amorphous InGaZnO4 (quenching rate = 270 K/ps) with one O atom replaced by F, site-averaged, EF at the CBM, relative to ½F2 and ½O2 by r²SCAN (remark: a learned potential made the glass; not checked against measurements; some of its traps are shallow in r2SCAN, and may ionise in a larger cell) => E^f (q = -1) 0.59 eV
β-Si3N4(0001) with 6.0 NH2 and 6.0 NH per nm², band of the symmetric N-C stretch of CH3 bonded to N (mixed with the rock of CH3 bonded to N; 3 modes per cell) at the reacting site after the step N-H* + Hf(NMe2)4 → N-Hf(NMe2)3* + HNMe2, 1.5 nm² cell by r2SCAN+rVV10 (remark: such values missed their lab check in r2SCAN+rVV10; the product may have lower forms) => lowest harmonic frequency in the band 962 1/cm, ω_harm (highest mode of the band) 997 1/cm
clean Mo(110) surface, reaction [C4H7O]* + Mo(CO)6 → [C4H7O]Mo(CO)5* + CO at a full inhibitor layer of butanal (bound by butanal → C4H7O* + ½ H2; 5.9 per nm²), slab cell with a surface area of 1.54 nm² by r2SCAN+rVV10 (remark: not checked against measurements; from a constrained structure, not a true saddle) => ΔETS (vs. separated reactants) 3.75 eV, barrier height measured from the adsorbed state 4.26 eV
isolated neutral C–Kr atom pair, lowest-energy electronic state found by scalar-relativistic r2SCAN => HOMO eigenvalue at an interatomic distance of 0.4 Å -3.47 eV, HOMO eigenvalue at an interatomic distance of 0.45 Å -3.27 eV, HOMO eigenvalue at an interatomic distance of 0.5 Å -3.23 eV, HOMO eigenvalue at an interatomic distance of 0.6 Å -3.08 eV, HOMO eigenvalue at an interatomic distance of 0.7 Å -3.86 eV, HOMO eigenvalue at an interatomic distance of 0.8 Å -4.48 eV
Mo/Si-terminated tetragonal MoSi2(110) with one Si atom 4.5 Å below the surface replaced by P by RPBE on rescaled rev-vdW-DF2 geometries (remark: the same calculation in rev-vdW-DF2 missed its lab check on pure metals) => substitution energy of P for Si (P referenced to gas-phase PH3 minus 3/2 H2, Si to solid Si) 0.33 eV
ScCl2 + Cl⁺ dissociation channel of isolated ScCl3⁺ by ωB97M-V//ωB97X-D3(BJ) (remark: not checked against measurements) => energy change on dissociation at 0 K 7.15 eV
gas-phase reaction GaCl2(NHiPr) → GaHCl2 + HN=CMe2 by r2SCAN-D4//PBE0-D3(BJ) (remark: not checked against measurements) => ΔH_298K for the reaction 114.3 kJ/mol
clean W(110) surface, tricarbonyl(trimethylenemethane)ruthenium adsorbed on a full inhibitor layer of trimethoxy(propyl)silane (bound by Si(nPr)(OMe)3 → SiC5H13O2* + CH2O* + ½ H2; 2.0 per nm²), less one molecule per cell,, lateral cell area 1.48 nm², under 10 Pa of gas by transition-state theory on rev-vdW-DF2//r2SCAN+rVV10 (remark: not checked against measurements; the adsorbed molecule has taken so much charge that it has all but reacted; the reference layer relaxed to a lower form; with estimated vibrations) => log₁₀ of the equilibrium fractional surface coverage of the undissociated molecule at 250 °C, reactions excluded 0.0
dehydrated a-SiO2 (1.4 free OH nm⁻², strained and exposed Si), reaction [C4H9S]* + Hf(NMe2)4 → NMe2* + [C4H9S]Hf(NMe2)3 (Hf(NMe2)4 = tetrakis(dimethylamido)hafnium) at a full inhibitor layer of butanethiol (bound by BuSH → C4H9S* + H*; 0.7 per nm²), slab cell with a surface area of 1.45 nm² by ωB97M-V//r2SCAN+rVV10 (remark: not checked against measurements; one patch of a glass that a learned potential made; the slab has a lower form) => ΔE_rxn (separated reactants → adsorbed products) -1.21 eV
m-Hf0.5Zr0.5O2 (011) slab in vacuum (P21/c, 8 cation layers), 5 H2O adsorbed on each side of the slab per 38 Å² cell, alternating Hf and Zr cation planes by PBEsol on r2SCAN+rVV10 geometries (remark: not checked against measurements) => ΔE vs. bulk m-phase (P21/c) and free H2O at 0 K -263.0 meV per cation
H-Si(111) surface, reaction SiHCl3(g) + H* → SiHCl2* + HCl(g) (exchange with a surface group; the two bonds swap partners) at a surface Si atom, lateral cell size 1.15 nm² by transition-state theory on HSE06-D3(BJ)//r2SCAN+rVV10 (remark: not checked against measurements) => log10 of the reaction rate per free site (s⁻¹) from the gas phase at 1 Torr and 400 °C -11.7, log10 of the reaction rate per free site (s⁻¹) from the gas phase at 1 Torr and 600 °C -8.6, log10 of the reaction rate per free site (s⁻¹) from the gas phase at 1 Torr and 800 °C -6.6, log10 of the reaction rate per free site (s⁻¹) from the gas phase at 1 Torr and 1000 °C -5.1, log10 of the first-order rate constant in s⁻¹ for barrier crossing from the adsorbed state at 400 °C -3.3, log10 of the first-order rate constant in s⁻¹ for barrier crossing from the adsorbed state at 600 °C 0.3
beta-Ga2O3 (space group C2/m), Si on Ga's site next to interstitial O, in its lowest form at each charge by DD-r2SCAN (remark: not checked against measurements) => transition level ε(+1/−1) measured from the VBM 3.53 eV, dε(+1/-1)/dP, referenced to the VBM -2 meV/GPa, pressure derivative of the (+1/-1) level depth below the conduction-band minimum 47 meV/GPa
4H-SiC, complex formed by a missing carbon atom and a fluorine-for-carbon substitution (v(C)–F(C)), most favourable atomic arrangement for each defect charge by r²SCAN (remark: not checked against measurements) => lowest principal value of the elastic dipole tensor for q = +1, EF = E_VBM (positive = expansive) -16.1 eV, intermediate principal value of the elastic dipole tensor (positive = expansive) for charge state +1, Fermi level at the VBM 7.2 eV, P1 in the +1 charge state for EF = Ev (elastic dipole principal values ordered P1 ≥ P2 ≥ P3, positive for dilatation of the crystal) 23.8 eV
monoclinic HfO2 (space group P21/c), Au on Hf's site, net spin 1 μB at charge +2 and 0 μB at charge +1 by DD-r2SCAN (remark: the host also self-traps holes; from an extrapolated curve; such barriers missed their lab check, and real ones can be far lower) => classical hole trapping barrier from configuration-coordinate potential energy curves, defect charge +1 before capture 0.04 eV, activation barrier for capture of a hole at charge +1, Marcus model 0.04 eV
isolated neutral Na–Cu atom pair, lowest electronic state found, unrestricted calculation by scalar-relativistic r2SCAN => ⟨S²⟩ value at R = 1 Å 0.44, ⟨S²⟩ value at R = 1.1 Å 0.22, ⟨S²⟩ value at R = 1.2 Å 0.00, ⟨S²⟩ value at R = 1.3 Å 0.00, ⟨S²⟩ value at R = 1.4 Å 0.00, ⟨S²⟩ value at R = 1.5 Å 0.00
a free-standing (10-10) film of 6 cation layers cut from wurtzite (P63mc) ZnO, 2×1 cell, with 2 HF taken up on each face per 34 Å² cell by r2SCAN+rVV10 (remark: not checked against measurements) => σ_surf along the 6.46 Å cell vector (tension-positive convention) 0.34 N/m, surface stress in the in-plane direction orthogonal to the 6.46 Å edge of the surface cell (positive values tensile) 1.21 N/m, absolute in-plane shear surface stress parallel to the 6.46 Å cell edge 0.00 N/m